Simulation summary

Compound & Symmetry & System & Functional & Remark & Result \\
\hline
NiCo3 & R-3m & biaxially strained by -1.5% in the (0001) plane & MEAM (force field) & - & strain energy E_s 6.135 meV per atom; average in-plane stress (tensile positive) -6.116 GPa \\
ZnMgSc6O2 & Fm-3m & biaxially strained by -0.8% in the (110) plane & PET-OMat-S (machine-learned potential) & - & strain energy E_s 1.445 meV per atom; average in-plane stress (tensile positive) -1.675 GPa \\
Al8C2S7O & Cm & biaxially strained by +1.5% in the (010) plane, cell otherwise fixed & MS-PBEl & - & strain energy E_s 3.485 meV per atom; average in-plane stress (tensile positive) 2.004 GPa \\
PtSn2S3Se3 & P3m1 & +0.5% uniaxial strain parallel to [1-100] & rev-vdW-DF2 & - & strain energy E_s 0.192 meV per atom; tension-positive uniaxial stress 0.517 GPa \\
AuMn3N & P-4m2 & biaxially strained by +3% in the (110) plane, cell otherwise fixed & MACE-MPA-0 (machine-learned potential) & - & strain energy E_s 19.67 meV per atom; average in-plane stress (tensile positive) 7.796 GPa \\
zinc-blende GaN & - & uniaxial strain ∥ [110]: -2.4%, transverse dimensions constant & DFT-PBEsol & - & strain energy E_s 8.635 meV per atom; tension-positive uniaxial stress -9.186 GPa \\
IrCoRhV & Pmmm & biaxially strained by +1.6% in the (001) plane & DFT-r2SCAN & doubtful & strain energy E_s 10.09 meV per atom \\
C7H8N4S & P2_1 & biaxially strained by -1% in the (001) plane & rVV10 & - & strain energy E_s 0.055 meV per atom; average in-plane stress (tensile positive) -0.320 GPa \\
Cd6Zn4SeSTe8 & P1 & biaxially strained by -0.5% in the (001) plane & MACE-MPA-0 (machine-learned potential) & - & strain energy E_s 0.271 meV per atom; average in-plane stress (tensile positive) -0.272 GPa \\
cubic MnCsCl3 & - & biaxially strained by +1.5% in the (001) plane & PET-OMat-S (machine-learned potential) & - & strain energy E_s 1.975 meV per atom; average in-plane stress (tensile positive) 0.749 GPa \\
monoclinic TaBiBa2O6 & - & biaxially strained by +3% in the (010) plane, cell otherwise fixed & DFT-r2SCAN & doubtful: two programs disagree under PBEsol & strain energy E_s 24.99 meV per atom \\
CdHgSeTe & P3m1 & uniaxial strain ∥ [1-100]: +2.4%, transverse dimensions constant & DFT-r2SCAN & - & strain energy E_s 3.182 meV per atom; tension-positive uniaxial stress 1.448 GPa \\
WTeO6 & P6/mmm & biaxially strained by +1.2% in the (11-20) plane & DFT-PBEsol & - & strain energy E_s 5.024 meV per atom; average in-plane stress (tensile positive) 4.889 GPa \\
Pt5Ni4Co & P4/mmm & +3.6% shear strain between [110] and [001] & EAM (force field) & - & strain energy E_s 4.556 meV per atom; τ_shear 3.207 GPa \\
Cu4Al & P213 & +2% biaxial strain in the (110) plane & DFT-r2SCAN & - & strain energy E_s 6.344 meV per atom; average in-plane stress (tensile positive) 4.258 GPa \\
WGaInO6 & P-31c & -1% uniaxial strain parallel to [0001] & PET-MAD-S 1.6 (machine-learned potential) & - & strain energy E_s 0.521 meV per atom; tension-positive uniaxial stress -1.492 GPa \\